Computed values

tetragonal (P42/nmc) Hf0.5Zr0.5O2 co-doped with 3.12 at.% Sc and 3.12 at.% P (cation basis) (0 GPa, Hf15Zr15ScPO64 quasirandom supercell, single configuration) was studied in LDA (remark: not checked against measurements), where its direction-averaged optical permittivity equals 5.32.